Relaxed structures from a DFT study of these cases:
- an O vacancy with 2 N in place of 2 O beside it near the interface of orthorhombic HfO2(100) on amorphous SiO2
- an O vacancy near the interface of orthorhombic HfO2(100) on amorphous SiO2

They can include metastable forms and reference structures, such as a clean host or a free molecule. Learned potentials proposed many of the starting structures, and made any amorphous part.

A periodic cell (Hf50N2O171Si37), relaxed in HSE06:
260
Lattice="11.2608 0 0 0.0512 11.2991 0 0 0 25.829" pbc="T T T"
O 9.638 7.974 0.01
O 11.169 10.214 0.018
O 6.711 1.076 0.159
O 2.865 5.998 0.165
O 4.93 7.641 0.229
O 9.269 1.919 0.314
O 0.331 6.763 0.326
O 7.232 8.844 0.268
O 4.863 4.142 0.423
O 2.437 10.911 0.366
Hf 2.39 1.826 0.933
Hf 1.081 4.952 0.946
Hf 9.068 4.12 0.958
Hf 3.539 9.293 1.084
Hf 11.247 8.575 1.184
Hf 4.617 5.867 1.291
Hf 6.803 10.681 1.265
Hf 10.425 0.606 1.425
Hf 5.876 2.793 1.36
Hf 8.19 7.383 1.405
O 4.215 1.605 1.779
O 8.755 10.71 1.752
O 10.857 3.711 1.852
O 6.551 6.191 1.88
O 1.845 8.434 1.896
O 0.937 1.095 2.436
O 7.667 3.327 2.426
O 2.009 3.393 2.425
O 5.308 10.06 2.405
O 8.85 5.598 2.582
O 9.881 7.911 2.554
O 6.458 1.018 2.732
O 3.209 5.571 2.655
O 4.143 7.89 2.654
O 10.993 10.193 2.674
O 0.717 6.129 2.944
O 5.29 4.01 3.026
O 7.474 8.656 2.987
O 3.011 10.693 3.015
O 9.768 1.623 3.11
Hf 4.586 0.513 3.6
Hf 0.256 2.84 3.606
Hf 7.029 5.102 3.646
Hf 2.408 7.299 3.608
Hf 9.236 9.665 3.71
Hf 7.924 1.813 4.022
Hf 3.417 4.062 4.006
Hf 10.266 6.285 4.013
Hf 5.628 8.565 3.968
Hf 1.26 10.839 3.979
O 3.496 1.973 4.468
O 10.313 4.234 4.528
O 5.805 6.513 4.474
O 1.259 8.762 4.517
O 8.079 11.065 4.544
O 0.516 1.288 5.012
O 9.532 8.085 5.046
O 5.046 10.327 5.027
O 7.279 3.564 5.051
O 2.739 5.806 5.095
O 1.671 3.54 5.212
O 8.441 5.815 5.208
O 6.168 1.299 5.322
O 3.925 8.057 5.26
O 10.677 10.347 5.269
O 4.663 4.259 5.704
O 0.181 6.534 5.718
O 6.926 8.805 5.684
O 2.467 11.058 5.708
O 9.141 2.037 5.756
Hf 2.292 1.797 6.266
Hf 9.073 4.088 6.29
Hf 4.554 6.322 6.262
Hf 0.066 8.608 6.263
Hf 6.832 10.855 6.281
Hf 10.312 0.639 6.617
Hf 1.353 5.123 6.637
Hf 8.092 7.409 6.59
Hf 3.633 9.651 6.614
Hf 5.838 2.88 6.651
O 6.405 6.224 7.094
O 4.107 1.766 7.209
O 10.895 3.983 7.18
O 1.882 8.585 7.183
O 8.635 10.815 7.196
O 0.823 1.145 7.579
O 3.127 5.659 7.635
O 9.862 7.949 7.632
O 7.613 3.439 7.695
O 5.393 10.214 7.668
O 8.762 5.692 7.839
O 1.98 3.388 7.907
O 4.239 7.96 7.858
O 10.977 10.182 7.855
O 6.49 1.164 7.959
O 0.76 6.284 8.328
O 7.494 8.561 8.324
O 3.066 10.815 8.341
O 9.743 1.774 8.427
O 5.247 3.978 8.39
Hf 4.71 0.644 8.942
Hf 0.192 2.9 8.938
Hf 6.922 5.222 8.888
Hf 2.474 7.4 8.866
Hf 9.202 9.694 8.899
Hf 1.228 10.793 9.146
Hf 10.195 6.44 9.215
Hf 7.903 1.928 9.323
Hf 3.428 4.012 9.315
Hf 5.683 8.662 9.27
O 5.716 6.629 9.652
O 1.289 8.759 9.808
O 10.35 4.4 9.873
O 3.549 1.955 10.017
O 8.275 11.222 9.998
O 0.624 1.234 10.085
O 2.755 5.788 10.149
O 9.543 8.137 10.202
O 5.042 10.428 10.31
O 7.279 3.704 10.362
O 8.394 5.94 10.376
O 10.703 10.32 10.45
O 3.808 8.172 10.548
O 6.173 1.441 10.58
O 1.619 3.503 10.585
O 6.951 8.967 10.931
O 4.67 4.282 10.998
O 2.291 10.871 10.986
O 9.088 2.211 11.131
O 0.163 6.716 11.068
Hf 2.132 1.557 11.49
Hf 8.995 4.262 11.487
Hf 4.372 6.345 11.466
Hf 0.259 8.744 11.607
Hf 9.894 0.417 11.696
Hf 6.714 10.95 11.652
Hf 1.226 5.215 11.837
Hf 8.156 7.529 11.763
Hf 5.879 3.052 12.046
O 6.328 6.335 12.134
Hf 3.557 9.589 12.075
O 10.769 3.942 12.48
O 0.242 1.465 12.586
O 8.367 11.121 12.638
O 9.769 8.27 12.742
N 2.947 5.796 12.75
O 3.352 0.718 12.977
O 8.747 5.806 12.955
N 1.891 8.967 13.026
O 6.005 1.258 13.051
O 4.617 7.8 13.114
O 10.805 10.385 13.082
O 1.852 3.18 13.239
O 7.416 3.814 13.184
O 5.186 10.325 13.15
Si 0.227 2.85 13.4
O 4.45 3.266 13.5
Si 6.068 7.229 13.528
O 7.275 8.247 13.486
Si 4.757 0.513 13.775
O 0.719 5.719 13.784
Si 10.063 9.274 14.003
Si 7.772 5.164 14.108
Si 3.111 3.458 14.344
Si 2.229 6.012 14.267
O 6.443 6.018 14.587
Si 1.572 8.682 14.705
O 10.894 2.722 14.845
O 11.226 8.482 14.799
O 2.385 7.355 15.144
O 8.979 9.604 15.145
O 2.851 4.804 15.173
O 4.755 0.687 15.395
O 2.81 2.286 15.435
O 8.642 4.967 15.45
O 0.248 0.366 15.886
O 1.8 9.673 16.019
Si 10.901 1.807 16.172
Si 4.053 1.831 16.349
O 9.383 7.331 16.449
O 4.961 3.183 16.515
O 9.359 1.608 16.596
Si 9.177 8.927 16.619
Si 9.321 5.75 16.704
Si 0.639 10.427 16.878
O 10.719 5.014 17.063
O 10.53 9.596 17.243
O 0.455 2.615 17.309
O 7.385 3.12 17.304
O 7.82 9.191 17.501
Si 5.929 3.634 17.731
O 3.636 1.383 17.851
Si 8.568 2.207 17.863
Si 10.979 3.807 18.121
O 8.525 5.541 18.076
O 5.99 5.204 18.153
O 1.113 11.057 18.311
O 7.936 1.004 18.725
O 9.62 3.116 18.703
O 5.468 2.79 19.023
Si 7.263 5.818 18.997
Si 7.11 8.927 18.952
O 5.493 9.07 19.212
Si 4.202 1.842 19.316
O 0.629 4.283 19.337
O 7.318 7.382 19.328
O 10.098 0.02 19.734
O 1.248 6.851 19.655
Si 0.423 10.87 19.776
Si 8.516 0.108 19.936
O 0.496 9.298 20.04
O 7.857 9.956 19.962
O 4.695 0.532 20.095
O 3.061 8.678 20.349
O 3.239 2.63 20.371
O 7.404 5.047 20.4
Si 1.147 5.395 20.351
Si 1.524 8.186 20.529
Si 4.663 8.757 20.591
O 2.629 5.076 20.87
O 1.065 0.37 21.005
O 5.059 4.28 21.24
O 8.223 0.885 21.305
O 5.165 7.409 21.338
Si 3.531 3.871 21.407
Si 4.698 0.171 21.675
Si 6.563 4.578 21.688
O 0.189 5.483 21.658
O 5 9.89 21.697
O 1.069 7.903 22.061
O 7.259 3.233 22.224
O 3.29 0.491 22.346
O 5.849 1.002 22.439
Si 7.33 1.638 22.389
Si 1.696 0.634 22.466
O 6.476 5.737 22.822
Si 0.448 6.597 22.81
Si 5.451 6.993 22.879
O 3.294 3.663 22.999
O 1.347 2.097 23.079
O 4.077 6.669 23.645
O 1.248 10.872 23.607
O 10.349 6.751 23.662
O 6.162 8.193 23.732
O 8.106 1.398 23.79
O 1.604 6.206 23.849
Si 2.443 2.817 24.086
Si 2.814 6.94 24.651
O 3.263 1.721 24.921
O 2.648 8.465 25.152
Si 5.861 8.669 25.228
Si 1.146 11.059 25.197
Si 7.904 1.923 25.272
Si 10.138 6.429 25.252
O 1.831 3.554 25.457
O 10.624 4.784 25.507
O 7.407 3.419 25.623
O 5.194 10.093 25.617
O 0.575 1.217 25.733
O 8.594 5.889 25.809

A periodic cell (Hf50N2O171Si37, charge -1, net moment 1 μB), relaxed in HSE06:
260
Lattice="11.2608 0 0 0.0512 11.2991 0 0 0 25.829" pbc="T T T"
O 9.649 7.952 0.013
O 11.172 10.201 0.033
O 6.706 1.063 0.142
O 2.885 6.012 0.09
O 9.268 1.862 0.234
O 4.948 7.64 0.206
O 0.362 6.761 0.298
O 7.245 8.842 0.277
O 4.877 4.139 0.402
O 2.446 10.918 0.379
Hf 9.086 4.091 0.931
Hf 2.396 1.815 0.958
Hf 1.111 4.969 0.993
Hf 3.549 9.305 1.116
Hf 11.255 8.553 1.191
Hf 5.874 2.779 1.339
Hf 4.61 5.869 1.26
Hf 6.811 10.682 1.272
Hf 10.417 0.587 1.423
Hf 8.193 7.354 1.398
O 8.76 10.685 1.746
O 4.224 1.586 1.789
O 10.875 3.673 1.831
O 6.55 6.164 1.859
O 1.859 8.407 1.888
O 0.941 1.055 2.441
O 2.008 3.349 2.442
O 7.668 3.297 2.394
O 5.328 10.024 2.416
O 9.889 7.875 2.549
O 3.162 5.525 2.584
O 8.854 5.562 2.554
O 4.157 7.838 2.634
O 6.462 0.994 2.707
O 10.992 10.165 2.665
O 0.708 6.097 2.921
O 5.286 3.986 3.007
O 7.487 8.598 2.99
O 3.027 10.648 3
O 9.763 1.603 3.084
Hf 4.609 0.484 3.612
Hf 0.259 2.801 3.605
Hf 7.034 5.064 3.624
Hf 2.422 7.265 3.606
Hf 9.245 9.622 3.712
Hf 7.923 1.776 4.005
Hf 3.417 4.023 3.986
Hf 10.256 6.246 4.01
Hf 5.639 8.523 3.967
Hf 1.268 10.797 3.975
O 3.491 1.934 4.449
O 10.3 4.191 4.499
O 5.804 6.464 4.46
O 1.254 8.712 4.49
O 8.071 11.022 4.511
O 0.514 1.242 5.002
O 7.277 3.518 5.024
O 9.532 8.038 5.043
O 5.05 10.281 5.024
O 2.75 5.759 5.064
O 1.67 3.496 5.182
O 8.436 5.769 5.18
O 3.92 8.012 5.225
O 10.688 10.293 5.239
O 6.15 1.253 5.266
O 9.134 1.975 5.726
O 4.657 4.203 5.689
O 0.187 6.476 5.693
O 6.918 8.75 5.675
O 2.47 10.999 5.698
Hf 4.562 6.277 6.249
Hf 2.298 1.751 6.26
Hf 9.066 4.027 6.271
Hf 0.073 8.554 6.252
Hf 6.835 10.82 6.27
Hf 10.321 0.582 6.605
Hf 5.828 2.817 6.634
Hf 1.352 5.062 6.627
Hf 8.078 7.357 6.589
Hf 3.648 9.598 6.618
O 10.901 3.912 7.129
O 6.399 6.154 7.089
O 1.907 8.488 7.137
O 8.659 10.709 7.136
O 4.12 1.669 7.168
O 0.842 1.069 7.564
O 3.14 5.589 7.627
O 9.871 7.874 7.617
O 7.606 3.378 7.675
O 5.417 10.148 7.656
O 8.739 5.613 7.788
O 4.281 7.884 7.806
O 11.011 10.109 7.806
O 6.53 1.088 7.877
O 1.983 3.317 7.851
O 0.763 6.192 8.31
O 7.512 8.46 8.329
O 9.746 1.699 8.364
O 5.241 3.874 8.378
O 3.079 10.689 8.369
Hf 2.526 7.321 8.818
Hf 4.768 0.566 8.938
Hf 0.19 2.808 8.902
Hf 6.927 5.126 8.88
Hf 9.208 9.644 8.88
Hf 10.156 6.349 9.15
Hf 1.23 10.678 9.153
Hf 7.908 1.858 9.318
Hf 3.421 3.909 9.311
Hf 5.698 8.613 9.311
O 10.256 4.276 9.748
O 5.644 6.477 9.656
O 1.275 8.621 9.728
O 3.49 1.852 9.919
O 8.336 11.192 9.9
O 0.605 1.116 10.063
O 2.715 5.734 10.174
O 9.564 8.095 10.233
O 10.717 10.218 10.347
O 5.113 10.365 10.28
O 7.284 3.644 10.366
O 8.366 5.916 10.35
O 6.131 1.375 10.458
O 1.579 3.453 10.505
O 3.886 8.058 10.464
O 6.926 8.817 10.945
O 4.595 4.196 10.986
O 11.194 6.491 10.967
O 9.114 2.15 11.102
O 2.261 10.683 11.138
Hf 9.018 4.225 11.448
Hf 4.44 6.23 11.367
Hf 2.152 1.467 11.454
Hf 0.188 8.494 11.477
Hf 9.93 0.332 11.598
Hf 1.258 5.232 11.728
Hf 8.2 7.51 11.82
Hf 6.583 10.984 11.787
Hf 5.98 2.934 12.139
O 6.36 6.207 12.121
Hf 3.38 9.264 12.216
O 10.83 3.974 12.395
N 1.958 7.759 12.525
O 8.451 10.854 12.473
O 0.319 1.502 12.566
O 8.798 5.778 12.941
O 9.878 8.159 12.895
O 10.989 10.295 12.872
O 3.313 1.109 13.005
O 6.296 1.251 12.961
O 1.954 3.415 13.101
O 4.569 7.517 13.136
O 4.973 10.409 13.084
O 7.594 3.734 13.203
Si 0.362 2.926 13.305
O 4.647 3.496 13.498
Si 6.078 7.043 13.535
O 7.202 8.155 13.516
O 0.839 5.765 13.658
Si 2.119 6.69 13.959
Si 10.263 9.341 13.97
Si 3.245 3.881 14.127
Si 7.889 5.087 14.113
Si 3.907 11.297 14.064
N 2.79 10.036 14.197
O 3.233 5.478 14.321
O 6.522 5.874 14.597
O 11.113 2.821 14.781
O 0.253 8.938 14.894
O 9.083 9.647 15.043
O 2.328 7.598 15.287
Si 1.838 9.149 15.258
O 4.287 0.768 15.457
O 2.883 3.008 15.453
O 8.778 4.991 15.462
O 0.307 0.438 15.948
Si 11.052 1.948 16.118
Si 3.943 2.121 16.299
O 9.445 7.421 16.41
O 9.491 1.859 16.5
O 5.179 3.16 16.5
Si 9.102 9.006 16.539
Si 9.404 5.836 16.703
O 1.708 9.734 16.796
O 10.822 5.161 17.104
O 0.616 2.777 17.229
Si 0.41 10.627 17.151
O 7.665 9.188 17.324
O 10.282 9.789 17.345
O 7.51 3.129 17.523
O 3.423 1.773 17.82
Si 6.02 3.611 17.792
Si 8.787 2.264 17.884
Si 11.143 3.918 18.1
O 8.585 5.615 18.062
O 6.044 5.196 18.163
O 0.494 0.233 18.502
O 8.358 0.913 18.628
O 9.828 3.181 18.729
Si 6.993 8.948 18.797
Si 7.304 5.861 18.971
O 5.451 2.801 19.065
O 5.381 9.055 19.092
O 7.282 7.435 19.229
Si 4.071 2 19.297
O 0.82 4.372 19.308
O 1.312 6.947 19.646
O 7.664 10.001 19.818
O 0.723 9.462 19.876
Si 8.438 0.066 19.985
O 4.436 0.6 20
Si 0.262 10.983 19.993
O 3.223 2.792 20.443
O 7.456 5.146 20.406
Si 1.217 5.498 20.357
O 9.982 11.002 20.389
Si 1.555 8.282 20.524
O 3.107 8.713 20.5
Si 4.708 8.832 20.568
O 2.668 5.235 20.988
O 0.968 0.53 21.12
O 7.885 1.001 21.151
O 5.089 4.421 21.256
O 5.275 7.517 21.322
Si 3.568 4.009 21.482
Si 4.608 0.266 21.582
O 0.183 5.574 21.605
O 5.126 10.033 21.574
Si 6.601 4.701 21.695
O 0.91 8.042 21.999
O 5.642 1.244 22.35
Si 7.172 1.753 22.348
O 7.262 3.351 22.259
O 3.229 0.413 22.357
Si 1.671 0.698 22.55
O 6.533 5.851 22.835
Si 0.413 6.69 22.767
Si 5.493 7.095 22.868
O 3.358 3.743 23.069
O 1.404 2.171 23.157
O 4.101 6.758 23.594
O 1.205 10.907 23.642
O 7.972 1.39 23.713
O 10.334 6.75 23.655
O 6.176 8.3 23.726
O 1.623 6.342 23.756
Si 2.519 2.868 24.147
Si 2.834 7.001 24.613
O 3.322 1.744 24.953
Si 7.884 1.9 25.222
Si 10.156 6.413 25.247
O 2.673 8.512 25.151
Si 5.87 8.696 25.243
Si 1.144 11.057 25.232
O 1.878 3.566 25.515
O 10.654 4.779 25.51
O 7.419 3.401 25.593
O 5.199 10.11 25.65
O 0.582 1.22 25.754
O 8.609 5.864 25.791

A periodic cell (Hf50N2O171Si37, charge -2), relaxed in HSE06:
260
Lattice="11.2608 0 0 0.0512 11.2991 0 0 0 25.829" pbc="T T T"
O 9.646 7.968 0.016
O 11.166 10.21 0.031
O 6.704 1.073 0.138
O 2.884 6.016 0.118
O 9.267 1.888 0.25
O 4.946 7.637 0.211
O 0.356 6.776 0.307
O 7.24 8.854 0.266
O 4.875 4.156 0.396
O 2.439 10.924 0.381
Hf 9.076 4.113 0.943
Hf 2.383 1.83 0.963
Hf 1.104 4.98 1
Hf 3.544 9.315 1.123
Hf 11.247 8.57 1.202
Hf 5.865 2.796 1.342
Hf 4.61 5.872 1.286
Hf 6.803 10.691 1.274
Hf 10.41 0.605 1.431
Hf 8.186 7.375 1.403
O 8.752 10.707 1.738
O 4.214 1.607 1.783
O 10.865 3.691 1.833
O 6.551 6.183 1.862
O 1.853 8.423 1.885
O 0.933 1.076 2.441
O 7.657 3.316 2.397
O 1.997 3.372 2.433
O 5.31 10.042 2.408
O 3.151 5.546 2.602
O 8.848 5.582 2.555
O 4.146 7.855 2.634
O 9.877 7.896 2.553
O 6.449 1.012 2.702
O 10.982 10.186 2.664
O 0.697 6.115 2.922
O 5.272 4.021 2.994
O 7.473 8.632 2.975
O 3.015 10.667 2.997
O 9.753 1.621 3.085
Hf 4.596 0.505 3.616
Hf 0.246 2.825 3.615
Hf 7.028 5.088 3.636
Hf 2.414 7.288 3.619
Hf 9.236 9.644 3.722
Hf 7.91 1.796 4.013
Hf 3.405 4.047 4.001
Hf 10.248 6.267 4.021
Hf 5.629 8.545 3.972
Hf 1.257 10.82 3.983
O 3.477 1.958 4.44
O 10.286 4.211 4.498
O 5.794 6.486 4.455
O 1.238 8.736 4.482
O 8.056 11.045 4.505
O 0.5 1.268 5.004
O 7.26 3.541 5.025
O 9.517 8.061 5.042
O 5.036 10.303 5.017
O 2.734 5.785 5.075
O 1.657 3.522 5.182
O 8.427 5.79 5.182
O 3.911 8.034 5.22
O 10.676 10.32 5.236
O 6.137 1.276 5.261
O 9.118 2.001 5.723
O 4.645 4.228 5.686
O 0.175 6.501 5.692
O 6.908 8.772 5.664
O 2.458 11.027 5.691
Hf 2.283 1.779 6.269
Hf 9.047 4.053 6.29
Hf 4.546 6.305 6.264
Hf 0.059 8.581 6.263
Hf 6.816 10.844 6.279
Hf 10.303 0.609 6.616
Hf 5.815 2.841 6.646
Hf 1.34 5.092 6.645
Hf 8.062 7.382 6.604
Hf 3.631 9.623 6.624
O 10.884 3.944 7.129
O 6.385 6.173 7.081
O 1.899 8.498 7.115
O 8.643 10.736 7.127
O 4.106 1.692 7.154
O 0.829 1.098 7.568
O 3.129 5.616 7.636
O 9.86 7.898 7.613
O 5.396 10.175 7.645
O 7.592 3.398 7.676
O 8.718 5.642 7.798
O 4.262 7.911 7.805
O 10.992 10.142 7.799
O 6.511 1.114 7.872
O 1.967 3.349 7.853
O 0.749 6.219 8.312
O 7.49 8.49 8.314
O 9.73 1.729 8.36
O 5.224 3.894 8.378
O 3.054 10.719 8.352
Hf 2.512 7.355 8.838
Hf 4.748 0.591 8.941
Hf 0.177 2.848 8.919
Hf 6.896 5.16 8.909
Hf 9.191 9.671 8.888
Hf 10.139 6.376 9.168
Hf 1.206 10.735 9.159
Hf 7.89 1.885 9.329
Hf 3.407 3.952 9.334
Hf 5.685 8.613 9.33
O 5.641 6.505 9.653
O 1.251 8.675 9.683
O 10.233 4.296 9.752
O 3.465 1.886 9.9
O 8.298 11.216 9.887
O 0.575 1.174 10.074
O 2.701 5.774 10.184
O 9.512 8.114 10.211
O 10.692 10.258 10.342
O 5.09 10.388 10.265
O 6.102 1.406 10.449
O 7.267 3.668 10.378
O 8.351 5.932 10.37
O 1.572 3.493 10.521
O 3.889 8.077 10.47
O 6.914 8.851 10.949
O 4.571 4.221 10.997
O 11.178 6.513 10.966
O 9.103 2.172 11.103
O 2.237 10.773 11.091
Hf 2.141 1.54 11.465
Hf 9.013 4.244 11.46
Hf 4.337 6.254 11.466
Hf 0.197 8.505 11.474
Hf 9.926 0.355 11.616
Hf 1.285 5.305 11.8
Hf 8.172 7.534 11.831
Hf 6.569 11.009 11.774
O 6.311 6.233 12.139
Hf 5.947 2.969 12.156
Hf 3.301 9.345 12.159
O 10.811 4.013 12.444
N 1.907 7.916 12.437
O 8.431 10.886 12.467
O 0.3 1.531 12.576
O 8.777 5.804 12.947
O 9.856 8.188 12.881
O 10.969 10.335 12.895
O 3.37 1.131 12.963
O 6.288 1.281 12.954
O 1.938 3.411 13.138
O 5.003 10.403 13.059
O 7.583 3.751 13.212
O 4.51 7.47 13.246
Si 0.341 2.948 13.331
O 4.617 3.528 13.518
O 7.168 8.166 13.532
Si 6.053 7.044 13.567
O 0.895 5.845 13.67
Si 2.369 6.546 13.864
Si 3.901 0.001 14.022
Si 10.285 9.335 13.971
Si 7.885 5.1 14.119
N 2.776 10.103 14.138
Si 3.218 3.81 14.221
O 6.528 5.88 14.626
O 3.143 5.304 14.749
O 11.095 2.807 14.813
O 0.282 8.906 14.872
O 2.474 7.606 15.123
O 9.114 9.638 15.063
Si 1.89 9.102 15.153
O 4.397 0.69 15.441
O 2.847 2.77 15.432
O 8.795 4.993 15.456
O 0.364 0.411 15.942
Si 11.069 1.902 16.129
Si 3.969 2.007 16.295
O 9.482 7.41 16.432
O 9.508 1.759 16.52
O 5.128 3.14 16.488
Si 9.157 8.998 16.554
Si 9.421 5.824 16.7
O 1.778 9.658 16.722
O 10.822 5.128 17.117
Si 0.508 10.566 17.109
O 0.6 2.732 17.267
O 10.354 9.771 17.347
O 7.501 3.128 17.412
O 7.725 9.186 17.357
Si 6.014 3.599 17.743
O 3.487 1.653 17.829
Si 8.744 2.24 17.844
Si 11.112 3.881 18.112
O 6.044 5.179 18.139
O 8.585 5.606 18.054
O 0.669 0.139 18.475
O 8.216 0.94 18.623
O 9.775 3.151 18.71
Si 7.03 8.941 18.816
O 5.487 2.785 19.037
Si 7.3 5.843 18.953
O 5.418 9.075 19.114
O 7.273 7.415 19.234
Si 4.126 1.957 19.291
O 0.759 4.337 19.344
O 1.305 6.919 19.661
O 7.724 9.974 19.848
O 0.64 9.407 19.944
Si 8.433 0.086 19.962
O 4.521 0.587 20.036
Si 0.308 10.966 19.956
O 10.02 11.131 20.259
O 3.25 2.756 20.414
O 7.45 5.123 20.389
Si 1.197 5.47 20.368
O 3.099 8.729 20.446
Si 1.557 8.258 20.532
Si 4.704 8.829 20.566
O 2.655 5.189 20.973
O 1.006 0.491 21.109
O 7.908 0.968 21.181
O 5.085 4.4 21.24
O 5.239 7.501 21.322
Si 3.568 3.972 21.463
Si 4.634 0.25 21.619
O 0.183 5.559 21.631
O 5.109 10.004 21.609
Si 6.596 4.684 21.68
O 0.984 8.003 22.032
O 7.26 3.337 22.247
O 3.247 0.429 22.367
O 5.674 1.207 22.404
Si 7.195 1.739 22.366
Si 1.681 0.689 22.547
O 6.525 5.84 22.814
Si 0.435 6.669 22.793
Si 5.479 7.08 22.867
O 3.36 3.713 23.05
O 1.395 2.164 23.143
O 4.096 6.733 23.603
O 1.212 10.906 23.644
O 8.009 1.407 23.729
O 10.347 6.768 23.663
O 6.165 8.283 23.726
O 1.627 6.295 23.792
Si 2.506 2.865 24.142
Si 2.837 6.989 24.631
O 3.305 1.743 24.952
O 2.676 8.506 25.145
Si 7.887 1.916 25.236
Si 5.862 8.694 25.242
Si 1.138 11.066 25.235
Si 10.154 6.43 25.256
O 1.868 3.577 25.503
O 10.646 4.795 25.515
O 7.413 3.416 25.596
O 5.191 10.11 25.641
O 0.574 1.229 25.75
O 8.603 5.883 25.791
